First-principles data

Nb6PtAu (Pm-3)
functional: r2SCAN
bulk modulus: 205 GPa

CaAlO(BO3) (Ccc2)
functional: r2SCAN
formation energy from the elements: -3.14 eV/atom